Calculated properties

r2SCAN + SOC gives AgCuO2 (C2/m) (remark: The undoped crystal's own electrons and holes change the coefficient by 10 μV/K or more up to 10²⁰ per cm³ at 300 K, up to 10²¹ at 600 K and up to 10²¹ at 900 K, and the second set's often at heavier doping and lower temperature too. Those values, of which some even have their sign reversed, hang on the overlap, and on giving electrons and holes the same relaxation time. r2SCAN can close a real gap. HSE06 gives these bands a gap of 0.83 eV) a number density of carriers of each sign without doping at room temperature of 1.7e+20 cm^-3, a number density of carriers of each sign without doping at 600 K of 4.6e+20 cm^-3 and a number density of carriers of each sign without doping at 900 K of 8.2e+20 cm^-3.
r2SCAN + SOC predicts that pyrite-type ZnSe2 (Pa-3) (remark: The undoped crystal's own electrons and holes change the coefficient by 10 μV/K or more up to 10¹⁸ per cm³ at 900 K, and the second set's often at heavier doping and lower temperature too. Those values hang on the gap, and on giving electrons and holes the same relaxation time. r2SCAN usually makes a gap too narrow. HSE06 gives these bands a gap of 1.64 eV) has a number density of carriers of each sign without doping at 600 K of 3e+15 cm^-3 and a number density of carriers of each sign without doping at 900 K of 2.3e+17 cm^-3.
r2SCAN + SOC gives beta-Sr2GeN2 (remark: The undoped crystal's own electrons and holes change the coefficient by 10 μV/K or more up to 10²⁰ per cm³ at 300 K, up to 10²⁰ at 600 K and up to 10²⁰ at 900 K, and the second set's often at heavier doping and lower temperature too. Those values, of which some even have their sign reversed, hang on the overlap, and on giving electrons and holes the same relaxation time. r2SCAN can close a real gap. HSE06 gives these bands a gap of 0.01 eV) a number density of carriers of each sign without doping at room temperature of 3.7e+19 cm^-3, a number density of carriers of each sign without doping at 600 K of 9.1e+19 cm^-3 and a number density of carriers of each sign without doping at 900 K of 1.6e+20 cm^-3.
HSE06 + SOC predicts that BiInTe (Pnma) has a number density of carriers of each sign without doping at room temperature of 7.8e+15 cm^-3, a number density of carriers of each sign without doping at 600 K of 9.7e+17 cm^-3 and a number density of carriers of each sign without doping at 900 K of 6.9e+18 cm^-3.
HSE06 + SOC gives LiCaSb (Pnma) a number density of carriers of each sign without doping at 600 K of 1.3e+15 cm^-3 and a number density of carriers of each sign without doping at 900 K of 8.3e+16 cm^-3.
r2SCAN + SOC predicts that Sr2CaIn2As4 (C2/m) (remark: The undoped crystal's own electrons and holes change the coefficient by 10 μV/K or more up to 10¹⁸ per cm³ at 600 K and up to 10¹⁹ at 900 K, and the second set's often at heavier doping and lower temperature too. Those values, of which some even have their sign reversed, hang on the gap, and on giving electrons and holes the same relaxation time. r2SCAN usually makes a gap too narrow. HSE06 gives these bands a gap of 0.73 eV) has a number density of carriers of each sign without doping at room temperature of 2e+15 cm^-3, a number density of carriers of each sign without doping at 600 K of 5.3e+17 cm^-3 and a number density of carriers of each sign without doping at 900 K of 4.8e+18 cm^-3.
HSE06 + SOC predicts that Bi2O2S (P-3m1) has a number density of carriers of each sign without doping at 900 K of 1.7e+15 cm^-3.
HSE06 + SOC gives PtSi3P2 (P1) a number density of carriers of each sign without doping at 600 K of 1.7e+15 cm^-3 and a number density of carriers of each sign without doping at 900 K of 1e+17 cm^-3.
HSE06 + SOC gives ordered AgInTe1.5S0.5 (C2) a number density of carriers of each sign without doping at 600 K of 1.2e+15 cm^-3 and a number density of carriers of each sign without doping at 900 K of 5.5e+16 cm^-3.
r2SCAN + SOC predicts that Ca4BiSbS (I4mm) (remark: The undoped crystal's own electrons and holes change the coefficient by 10 μV/K or more up to 10¹⁸ per cm³ at 900 K, and the second set's often at heavier doping and lower temperature too. Those values hang on the gap, and on giving electrons and holes the same relaxation time. r2SCAN usually makes a gap too narrow. HSE06 gives these bands a gap of 1.03 eV) has a number density of carriers of each sign without doping at 600 K of 8.1e+15 cm^-3 and a number density of carriers of each sign without doping at 900 K of 2.9e+17 cm^-3.
r2SCAN + SOC gives 1T-HfSe2 (P-3m1) (remark: The undoped crystal's own electrons and holes change the coefficient by 10 μV/K or more up to 10¹⁸ per cm³ at 600 K and up to 10¹⁹ at 900 K, and the second set's often at heavier doping and lower temperature too. Those values hang on the gap, and on giving electrons and holes the same relaxation time. r2SCAN usually makes a gap too narrow. HSE06 gives these bands a gap of 0.96 eV) a number density of carriers of each sign without doping at 600 K of 2.2e+17 cm^-3 and a number density of carriers of each sign without doping at 900 K of 3.5e+18 cm^-3.
HSE06 + SOC predicts that Cu2HgGeTe3S (Cm) has a number density of carriers of each sign without doping at room temperature of 1.4e+16 cm^-3, a number density of carriers of each sign without doping at 600 K of 7.2e+17 cm^-3 and a number density of carriers of each sign without doping at 900 K of 3.9e+18 cm^-3.
HSE06 + SOC predicts that Mg6Sn2Si (Immm) has a number density of carriers of each sign without doping at room temperature of 5.3e+16 cm^-3, a number density of carriers of each sign without doping at 600 K of 3e+18 cm^-3 and a number density of carriers of each sign without doping at 900 K of 1.6e+19 cm^-3.
HSE06 + SOC gives GaSiTe3 (P-31m) a number density of carriers of each sign without doping at room temperature of 3.8e+15 cm^-3, a number density of carriers of each sign without doping at 600 K of 7.1e+17 cm^-3 and a number density of carriers of each sign without doping at 900 K of 6.7e+18 cm^-3.
r2SCAN + SOC predicts that CdAl4As4Se (R3m) has a number density of carriers of each sign without doping at 900 K of 8.8e+14 cm^-3.
r2SCAN + SOC predicts that BaMg4Ge3 (P4/mmm) (remark: The undoped crystal's own electrons and holes change the coefficient by 10 μV/K or more up to 10²⁰ per cm³ at 300 K, up to 10²¹ at 600 K and up to 10²¹ at 900 K, and the second set's often at heavier doping and lower temperature too. Those values hang on the overlap, and on giving electrons and holes the same relaxation time. r2SCAN can close a real gap. HSE06 gives these bands no gap) has a number density of carriers of each sign without doping at room temperature of 1.2e+20 cm^-3, a number density of carriers of each sign without doping at 600 K of 1.6e+20 cm^-3 and a number density of carriers of each sign without doping at 900 K of 2.2e+20 cm^-3.
HSE06 + SOC predicts that Ba6Ge2NF (P2_1/c) has a number density of carriers of each sign without doping at 600 K of 4.9e+16 cm^-3 and a number density of carriers of each sign without doping at 900 K of 1.3e+18 cm^-3.
HSE06 + SOC predicts that TiS5 (Cmcm) has a number density of carriers of each sign without doping at room temperature of 2.2e+18 cm^-3, a number density of carriers of each sign without doping at 600 K of 1e+19 cm^-3 and a number density of carriers of each sign without doping at 900 K of 2.3e+19 cm^-3.
HSE06 + SOC gives beta-ZnP2 a number density of carriers of each sign without doping at 900 K of 1.3e+16 cm^-3.
HSE06 + SOC gives SrMg5Sb4 (P-3m1) a number density of carriers of each sign without doping at 600 K of 4.9e+16 cm^-3 and a number density of carriers of each sign without doping at 900 K of 9.3e+17 cm^-3.
r2SCAN + SOC predicts that NdZnSbO (P4/nmm) (remark: The undoped crystal's own electrons and holes change the coefficient by 10 μV/K or more up to 10¹⁸ per cm³ at 300 K, up to 10¹⁹ at 600 K and up to 10²⁰ at 900 K, and the second set's often at heavier doping and lower temperature too. Those values, of which some even have their sign reversed, hang on the gap, and on giving electrons and holes the same relaxation time. r2SCAN usually makes a gap too narrow. In the DFT code and without spin-orbit coupling, HSE06 gives these bands a gap of 0.83 eV) has a number density of carriers of each sign without doping at room temperature of 7.2e+16 cm^-3, a number density of carriers of each sign without doping at 600 K of 2.3e+18 cm^-3 and a number density of carriers of each sign without doping at 900 K of 1.1e+19 cm^-3.
r2SCAN + SOC predicts that cuprite (Cu2O) (remark: The undoped crystal's own electrons and holes change the coefficient by 10 μV/K or more up to 10¹⁸ per cm³ at 600 K and up to 10¹⁹ at 900 K, and the second set's often at heavier doping and lower temperature too. Those values, of which some even have their sign reversed, hang on the gap, and on giving electrons and holes the same relaxation time. r2SCAN usually makes a gap too narrow. HSE06 gives these bands a gap of 1.92 eV) has a number density of carriers of each sign without doping at 600 K of 1e+17 cm^-3 and a number density of carriers of each sign without doping at 900 K of 2.3e+18 cm^-3.
r2SCAN + SOC gives LuBiO4 (P2/c) (remark: The undoped crystal's own electrons and holes change the coefficient by 10 μV/K or more up to 10¹⁹ per cm³ at 900 K, and the second set's often at heavier doping and lower temperature too. Those values, of which some even have their sign reversed, hang on the gap, and on giving electrons and holes the same relaxation time. r2SCAN usually makes a gap too narrow. HSE06 gives these bands a gap of 2.06 eV) a number density of carriers of each sign without doping at 600 K of 1.5e+16 cm^-3 and a number density of carriers of each sign without doping at 900 K of 6e+17 cm^-3.
r2SCAN + SOC predicts that Y2Cl3 (C2/m) (remark: The undoped crystal's own electrons and holes change the coefficient by 10 μV/K or more up to 10¹⁸ per cm³ at 600 K and up to 10²⁰ at 900 K, and the second set's often at heavier doping and lower temperature too. Those values, of which some even have their sign reversed, hang on the gap, and on giving electrons and holes the same relaxation time. r2SCAN usually makes a gap too narrow. HSE06 gives these bands a gap of 1.22 eV) has a number density of carriers of each sign without doping at 600 K of 2.1e+17 cm^-3 and a number density of carriers of each sign without doping at 900 K of 6e+18 cm^-3.
hybrid DFT (HSE06) predicts that DyAsS (Pnma) has a number density of carriers of each sign without doping at room temperature of 2.9e+18 cm^-3, a number density of carriers of each sign without doping at 600 K of 1.1e+19 cm^-3 and a number density of carriers of each sign without doping at 900 K of 2.2e+19 cm^-3.
r2SCAN + SOC gives iridarsenite (IrAs2) (remark: The undoped crystal's own electrons and holes change the coefficient by 10 μV/K or more up to 10¹⁸ per cm³ at 900 K, and the second set's often at heavier doping and lower temperature too. Those values hang on the gap, and on giving electrons and holes the same relaxation time. r2SCAN usually makes a gap too narrow. HSE06 gives these bands a gap of 1.28 eV) a number density of carriers of each sign without doping at 600 K of 2.3e+16 cm^-3 and a number density of carriers of each sign without doping at 900 K of 9.8e+17 cm^-3.
r2SCAN + SOC gives TlInS2-III (P6_3/mmc) (remark: The undoped crystal's own electrons and holes change the coefficient by 10 μV/K or more up to 10¹⁸ per cm³ at 600 K and up to 10¹⁹ at 900 K, and the second set's often at heavier doping and lower temperature too. Those values hang on the gap, and on giving electrons and holes the same relaxation time. r2SCAN usually makes a gap too narrow. HSE06 gives these bands a gap of 0.82 eV) a number density of carriers of each sign without doping at room temperature of 5.8e+14 cm^-3, a number density of carriers of each sign without doping at 600 K of 2.7e+17 cm^-3 and a number density of carriers of each sign without doping at 900 K of 2.8e+18 cm^-3.
HSE06 + SOC predicts that CaZrN2 (R-3m) has a number density of carriers of each sign without doping at 900 K of 1.4e+16 cm^-3.
hybrid DFT (HSE06) predicts that Ru2Ge3 (Pbcn) has a number density of carriers of each sign without doping at 600 K of 1.6e+16 cm^-3 and a number density of carriers of each sign without doping at 900 K of 5e+17 cm^-3.
r2SCAN + SOC gives ZnIn2TeS3 (P1) a number density of carriers of each sign without doping at 900 K of 2.8e+15 cm^-3.
r2SCAN + SOC predicts that CaYCuSe3 (Cmcm) has a number density of carriers of each sign without doping at 600 K of 3.5e+14 cm^-3 and a number density of carriers of each sign without doping at 900 K of 4.4e+16 cm^-3.
r2SCAN + SOC gives CaMg2CrN4 (Pmn2_1) a number density of carriers of each sign without doping at 900 K of 5.5e+15 cm^-3.